Simulation summary

We ran transition-state theory on rev-vdW-DF2//r2SCAN+rVV10 (no better than guessing on published processes) on the initial uptake of (diisopropylamino)silane with no inhibitor on bare W(110) versus amorphous SiO2 with 4.1 OH per nm² (precursor at 10 Pa) (remark: this method missed its lab check on sticking probabilities; first steps on ideal surfaces, not a film's selectivity; one patch of a glass that a learned potential made; the reference surface relaxed to a lower form; the slab has a lower form; this approach missed its lab check on selectivity; uptake on W(110) may be too high) and found that its log10 of the uptake rate on W(110) over that on SiO2 (150 °C) is 0.1, its log10 of the uptake rate on W(110) over that on SiO2 (250 °C) is 1.0 and its log10 of the uptake rate on W(110) over that on SiO2 (350 °C) is 1.9.
We ran HSE06 on r2SCAN geometries on bulk Ge (Fd-3m) containing Sb_Ge defects at a site fraction of 1.56% (6.8×10²⁰ cm⁻³) (periodic array of neutral dopants, at the undoped r2SCAN lattice, no spin-orbit coupling, conduction band edge taken at L) (remark: not checked against measurements) and found that its number of free electrons per dopant is 1.
When SiH3(NEt2) adsorbed on bare Cu(111) (coverage 1.14 per nm², intact) is calculated with r2SCAN+rVV10 (remark: this method missed its lab check), the adsorption energy (negative if bound) is -1.36 eV.
We ran ωB97X-D3(BJ) on the MoO$_{2}$Cl$_{2}$ + AlH(CH$_{3}$)$_{2}$ → MoH(O)$_{2}$Cl + Al(CH$_{3}$)$_{2}$Cl TS (ligand exchange, gas phase) (singlet path) and found that its Mo-Cl distance (breaking bond) is 2.36 Å, its Mo-Cl Mayer bond order (breaking bond) is 0.98, its Al-H distance (breaking bond) is 3.27 Å, its Al-H Mayer bond order (breaking bond) is 0.00, its Mo-H distance (forming bond) is 1.67 Å and its Mo-H Mayer bond order (forming bond) is 0.91.
We ran PBE0-D3(BJ)//ωB97X-D3(BJ) on the gas-phase dissociation Ir(acac)(C2H4) → Ir(C2H4) + acac (acac: acetylacetonato) (remark: not checked against measurements) and found that its bond dissociation energy at 0 K is 3.69 eV.
When a Si dangling bond (backed by three Si) near the interface of ZrO2/SiO2 on Si(001) (0.7 Å into the Si from interface 4, the lower (001) face of Si against SiO2) is calculated with HSE06 (remark: one site in one model; this method failed its lab check), the effective correlation energy U (charge 0) is 0.85 eV.
When a freestanding rutile-type TiO$_{2}$ (P42/mnm) nanosheet with (001) faces and a thickness of 10 cation layers (2×2 cell, with 2 H2O taken up on each face per 84 Å² cell) is calculated with one-shot HSE06 on r2SCAN+rVV10 orbitals and geometries (remark: the same calculation in r2SCAN+rVV10 missed its lab check), the surface energy (mean of both faces, relative to the crystal and free H2O at 0 K) is 0.81 J/m2 and the energy change from the bare film (per H2O taken up, negative if favorable) is -1.330 eV.
We ran r2SCAN-D4/SMD//B3LYP-D4 on the aqueous cleavage of the Ti-N bond of Ti(NH2)3-NHTi(NH2)3 (a cluster model of a nitrogen-rich nitride of Ti) by HF with H3O⁺ (3 further explicit waters, etchant at 1 mol/L, its parts already together, a path on which the metal first binds the new group) (remark: this method missed its lab check; includes the metal's uptake of water; the metal may hold too few waters; forms with a further bridge, which can be much lower, were left out) and found that its Gibbs energy of the reactant complex relative to the separated reactants (25 °C) is -523.3 kJ/mol, its Gibbs energy of the first transition state relative to the separated reactants (Ti-F forms, 25 °C) is -486.1 kJ/mol, its Gibbs energy of the first intermediate relative to the separated reactants (with the bond whole and a new group other than water on the metal, 25 °C) is -561.5 kJ/mol, its Gibbs energy of the second transition state relative to the separated reactants (2 H transfers, 25 °C) is -463.1 kJ/mol, its Gibbs energy of the second intermediate relative to the separated reactants (with the bond whole and a new group other than water on the metal, 25 °C) is -499.0 kJ/mol and its Gibbs energy of the product complex relative to the separated reactants (25 °C) is -603.6 kJ/mol.
We ran PBEsol on Lu-doped rutile TiO$_{2}$ with 2 Lu replacing Ti and 1 O vacancy per 16 formula units (lowest arrangement found, stress-free, space group P1, the ideal rutile cell's axes a ≤ b) (remark: not checked against measurements; the rutile cell can't hold a distortion that may lower it; undoped rutile TiO2 comes out much too soft; includes local shifts around the defects) and found that its mean polar displacement of Ti along a is 0.049 Å, its mean polar displacement of Ti along b is 0.049 Å and its mean polar displacement of Ti along c is 0.022 Å.
When a Si vacancy near the SiO$_{2}$/Si$_{0.75}$Ge$_{0.25}$(110) interface (Si$_{0.75}$Ge$_{0.25}$ strained to Si) (4.5 Å into the Si0.75Ge0.25 from interface 2, at a site bonded to 1 Ge + 3 Si) is calculated with HISS (remark: one site in one model; a nearby site is lower; a lower state of another sort isn't counted; a broken-symmetry spin state; the same calculation in HSE06 missed its lab check), the effective correlation energy U (charge -1) is 0.41 eV.
When an O atom (bonded to 3 Ga; 3.81 Å from the defect) at an O vacancy (charge +2; the missing O was bonded to 3 Ga; nearest metals Ga at 2.1 Å, Ga at 2.4 Å, Ga at 3.0 Å, Ga at 3.2 Å and Ga at 3.5 Å) in a-Ga$_{2}$O$_{3}$ is calculated with r2SCAN (remark: not checked against measurements; a learned potential made the glass; the structure isn't a minimum in HSE06; includes a lasting rearrangement of the glass; without the cell's charged background, about 0.2 eV higher per unit of positive charge; with the core hole its sign may differ), the initial-state O 1s binding-energy shift (relative to its element's mean in the defect-free film) is 0.58 eV and the initial-state O 1s binding-energy shift (relative to the same atom without the defect) is 0.02 eV.
We ran binary-encounter-Bethe (BEB) theory on Hartree-Fock orbitals with an ωB97M-V threshold on gaseous PdOF (name: fluorooxopalladium) (remark: not checked against measurements; Hartree-Fock's electronic state may differ from DFT's) and found that its total electron-impact ionization cross section at 12 eV is 0.0242 Å², its total electron-impact ionization cross section at 15 eV is 0.346 Å², its total electron-impact ionization cross section at 20 eV is 1.56 Å², its total electron-impact ionization cross section at 30 eV is 3.63 Å², its total electron-impact ionization cross section at 50 eV is 5.71 Å² and its total electron-impact ionization cross section at 70 eV is 6.51 Å².
When a Zn atom (bonded to 4 O; 3.61 Å from the defect) at interstitial H (charge -1; as a hydroxyl; nearest metals Zn at 2.3 Å, Zn at 2.4 Å, Zn at 2.4 Å, Zn at 2.5 Å and In at 2.8 Å) in In-Zn-O in the amorphous phase (In:Zn at. ratio 1:5) is calculated with r2SCAN (remark: such values missed their lab check; a learned potential made the glass; it may ionize in a larger cell; metals trap two of the electrons, and in HSE06 such forms are almost never as stable as charge +1), the quadrupole coupling C_Q of ⁶⁷Zn is 25.4 MHz and the field-gradient asymmetry η is 0.88.
When orthorhombic MgNiGe in Pnma (r2SCAN structure, axes b < a < c) is calculated with r2SCAN + spin-orbit coupling, the mean Fermi velocity is 6.03 ×10⁵ m/s.
We ran a collision-limit estimate on r2SCAN-D4//PBE0-D3(BJ) on the gas-phase reaction HfBr(OMe)3 → HfBr(OMe)2 + OMe (remark: not checked against measurements) and found that its log10 of an upper bound on the high-pressure rate constant in s⁻¹ (200 °C) is -32.3, its log10 of an upper bound on the high-pressure rate constant in s⁻¹ (300 °C) is -23.2 and its log10 of an upper bound on the high-pressure rate constant in s⁻¹ (400 °C) is -16.8.
When an O atom (neighbours In at 2.08 Å (which has 5 O), In at 2.17 Å (5 O), In at 2.31 Å (6 O), In at 2.42 Å (6 O); 2.47 Å from the defect) at an O vacancy (charge +2; the missing O was bonded to 4 In; nearest metals In at 2.3 Å, In at 2.4 Å, In at 2.4 Å, In at 2.8 Å and In at 3.4 Å) in amorphous In-Ga-Zn oxide (In:Ga:Zn = 10:1:1) (1 eV broadening, energy scale calibrated to ZnO's measured peak) is calculated with LAK with a full core hole on r2SCAN geometries (remark: not checked against measurements; a learned potential made the glass), the peak cross-section of the O K-edge absorption (1st of 4 peaks) is 0.87 Mb, the peak cross-section of the O K-edge absorption (2nd of 4 peaks) is 0.64 Mb, the peak cross-section of the O K-edge absorption (3rd of 4 peaks) is 0.58 Mb and the peak cross-section of the O K-edge absorption (4th of 4 peaks) is 0.46 Mb.
We ran r2SCAN + dilute-defect thermodynamics on V$_{\mathrm{Os}}$ in cubic osmium monosilicide in Pm-3m (remark: this method missed its lab check on diffusion in compounds; uses lower magnetic states in which it wasn't relaxed) and found that its effective (Arrhenius) formation energy at 300 °C (stoichiometric crystal) is 0.89 eV, its effective (Arrhenius) formation energy at 300 °C (0.2 at.% excess Os) is 1.78 eV and its effective (Arrhenius) formation energy at 300 °C (0.2 at.% excess Si) is 0.00 eV.
We ran ωB97M-V with measured sublimation enthalpies on the reaction MoH2(EtCp)2(g) + 4 chd(g) → Mo(s) + 4 C6H6(g) + 7 C2H4(g) (chd: 1,3-cyclohexadiene) (remark: this method missed its lab check) and found that its reaction enthalpy at 298 K is 0.92 eV.
We ran PBEsol on tetragonal Hf$_{0.5}$Zr$_{0.5}$O$_{2}$:Ge (P42/nmc, Ge at 6.25% of cations) (clamped to the polar phase's (001) plane at +2% biaxial strain, in its own lowest orientation, one quasi-random Hf15Zr15Ge2O64 cell) (remark: the same calculation in r2SCAN+rVV10 missed its lab check; the tetragonal cell is distorted, and is tetragonal only on average) and found that its energy relative to the polar Pca21 film is -10.4 meV per formula unit.
We ran r2SCAN on the substitutional-interstitial W-O pair (W on the Al site) in cubic aluminium in Fm-3m (108-site supercell, 4.31 Å apart, sharing 1 host neighbour, O beside 4 Al) and found that its change in the relaxation volume on pairing is 0.3 Å³, its largest displacement of a host atom is 0.17 Å, its Bader charge of W is -4.00 e, its shortest W-Al distance is 2.69 Å, its displacement of W off the lattice site is 0.01 Å and its Bader charge of O is -1.86 e.
When Heusler ScNi$_{2}$Ga (r2SCAN structure) is calculated with r2SCAN + spin-orbit coupling, the ballistic conductance per area (across the (001) plane) is 0.756 ×10¹⁵ S/m², the ballistic conductance per area (across the (110) plane) is 0.862 ×10¹⁵ S/m² and the ballistic conductance per area (across the (111) plane) is 0.930 ×10¹⁵ S/m².
We ran HSE06 (relaxed in HSE06) on F_O in a-InGaZnO$_{4}$ (cooling rate 270 K/ps) (mean over sites, Fermi level at the conduction band minimum, against ½F2 and ½O2) (remark: a learned potential made the glass; not checked against measurements; some of its traps are shallow in r2SCAN, and may ionise in a larger cell) and found that its formation energy (charge -1) is 0.40 eV.
When an isolated pair of neutral Ar and Sr atoms (lowest electronic state found, the interaction energy over the bare nuclei's repulsion) is calculated with scalar-relativistic r2SCAN (remark: not checked against measurements), the screening function (1.2 Å apart) is 0.00838, the screening function (1.3 Å apart) is 0.00650, the screening function (1.4 Å apart) is 0.00500, the screening function (1.5 Å apart) is 0.00385, the screening function (1.6 Å apart) is 0.00295 and the screening function (1.8 Å apart) is 0.00170.
When a threefold-coordinated Si atom with one dangling bond and three N neighbours, near the interface between Si$_{3}$N$_{4}$ and the polar faces of GaN (1.0 Å into the amorphous Si3N4 from interface 2, the N face, (000-1), of GaN against Si3N4, total charge 0, reaction: Si• + HF → Si-F + H) is calculated with RPBE (remark: one path at one site in one model; the released atom ends up bonded, not free; not checked against measurements), the forward barrier is 0.26 eV.
When a surface Hf atom (bonded to 6 O, and to O of the adsorbate; 1.9 Å below the adsorbate-free surface's top heavy atom; one of 2 alike) beside intact adsorbed CoCp(CO)2 on hydroxylated monoclinic HfO2(-111), with 2.3 terminal OH and 2.3 bridging OH per nm² (coverage 0.76 per nm²) is calculated with r2SCAN on r2SCAN+rVV10 geometries (remark: a bond of the surface opens; less sure, as electrons probably drifted into a level that the hole pulls down), the Bader charge of Hf (with the core hole, counting its charge) is 2.79 e.
When an isolated system of one neutral helium atom and one neutral manganese atom (lowest electronic state found, relative to the separate atoms) is calculated with scalar-relativistic CCSD(T) (remark: not checked against measurements), the interaction energy (0.25 Å apart) is 750.9 eV, the interaction energy (0.3 Å apart) is 494.8 eV, the interaction energy (0.35 Å apart) is 336.4 eV, the interaction energy (0.4 Å apart) is 235.3 eV, the interaction energy (0.45 Å apart) is 169.5 eV and the interaction energy (0.5 Å apart) is 125.5 eV.
We ran r2SCAN on B impurity at the coincidence-matched Ru(0001)/Ta(110) (bcc) heterointerface (one solute atom per 0.76 nm², matched at 6:5 surface cells, rotated by 19.5°, Ta strained by 0.2% and -1.8%) (remark: this method missed its lab check; an idealized interface, with no sites tried inside the Ta; the conductor would break within itself first) and found that its Rice-Wang change in the work of separation per solute atom (negative if embrittling) (solute on the Ta fracture surface) is -0.04 eV and its change in the work of separation per area (solute on the Ta fracture surface) is -0.01 J/m².
When the gas-phase dissociative ionization e⁻ + AlH2(SiH3) → AlH2 + SiH3⁺ + 2 e⁻ is calculated with ωB97M-V//ωB97X-D3(BJ) (remark: not checked against measurements), the thermochemical threshold energy at 0 K is 10.99 eV.
When the aqueous reaction of water with the InN model cluster In(OH)$_{2}$(H$_{2}$O)-NH$_{2}$ that breaks the In–N bond (3 further explicit waters, in pure water, hydrolysis) is calculated with B3LYP-D4/C-PCM (remark: this method missed its lab check; the metal has fewer neighbors than in many solids, so may react far more easily than its film; the metal may hold too few waters; ωB97M-V's barriers on metals are below measured ones), the Gibbs energy rise at 25 °C (between the two points that set ωB97M-V's barrier) is 40.3 kJ/mol.
When the polar Pca2₁ phase of HfO$_{2}$ with 6.25 cat.% La and 6.25 cat.% Nb ((001) film at 0% biaxial strain, one quasi-random Hf28La2Nb2O64 cell) is calculated with r2SCAN+rVV10 (remark: not checked against measurements), the mean static permittivity (at fixed strain) is 23.5, the static permittivity normal to the film (at fixed strain) is 24.1, the mean optical permittivity is 4.84, the static permittivity along the long axis a (at fixed strain) is 20.6, the static permittivity along b (at fixed strain) is 25.7 and the static permittivity along the polar axis c (at fixed strain) is 24.1.
We ran BEEF-vdW on rev-vdW-DF2 geometries on an ordered monolayer of the amine C12H27N (R-NH2 → RNH2*, R = dodecyl) on bare TiN(100) (3.2 molecules per nm², 2 per cell) (remark: this kind of calculation missed its lab check; such changes were mostly too negative) and found that its change in work function on coating is -1.32 eV.
We ran HSE06 on self-trapped holes (a peroxide at charge +2) in amorphous In-Ga-Zn oxide (In:Ga:Zn = 4:1:1) (on atoms within a few Å of an O site at the top of the valence band, originally bonded to Ga at 1.83 Å, Zn at 1.94 Å, Zn at 2.10 Å, In at 2.17 Å, Fermi level at the conduction band minimum, against the perfect film) (remark: a learned potential made the glass; not checked against measurements, and a related check on crystals missed; a single hole may be bound too weakly; one site in one model; includes a lasting rearrangement of the glass; a lower form of another sort isn't counted) and found that its formation energy (charge +1) is 1.84 eV.